Crystal  System  Functional  Result
ZrO$_2$ (polar orthorhombic Pca2₁) doped with Ca on 3.12% of the cation sublattice and charge-balanced by vacancies on 1.56% of O sites  film constrained in plane to the (001) net of the polar phase, biaxially strained by -3%, own lowest-energy orientation, alloy modeled by one Zr$_{31}$CaO$_{63}$ SQS  r2SCAN+rVV10  mean Bader charge of Ca 1.57 e; mean Bader charge of Zr 2.68 e; mean Bader charge of O -1.34 e
HfO$_2$ (polar orthorhombic Pca2₁) doped with Ca on 3.12% of the cation sublattice and charge-balanced by vacancies on 1.56% of O sites  film constrained in plane to the (001) net of the polar phase, biaxially strained by -2%, own lowest-energy orientation, alloy modeled by one Hf$_{31}$CaO$_{63}$ SQS  r2SCAN+rVV10  mean Bader charge of Ca 1.58 e; mean Bader charge of Hf 2.73 e; mean Bader charge of O -1.37 e
antipolar orthorhombic (Pbca) ZrO2 with Ca on 3.12% of the cation sites and Mo on 3.12% of the cation sites  stress-free, one quasi-random Zr30CaMoO64 cell  r2SCAN+rVV10  mean Bader charge of Ca 1.58 e; mean Bader charge of Zr 2.69 e; mean Bader charge of Mo 2.85 e; mean Bader charge of O -1.33 e
Hf$_{0.5}$Zr$_{0.5}$O$_2$ (polar orthorhombic Pca2₁) doped with Ca on 3.12% of the cation sublattice and charge-balanced by vacancies on 1.56% of O sites  film constrained in plane to the (001) net of the polar phase, biaxially strained by -2%, own lowest-energy orientation, alloy modeled by one Zr$_{16}$Hf$_{15}$CaO$_{63}$ SQS  r2SCAN+rVV10  mean Bader charge of Ca 1.58 e; mean Bader charge of Hf 2.73 e; mean Bader charge of Zr 2.68 e; mean Bader charge of O -1.36 e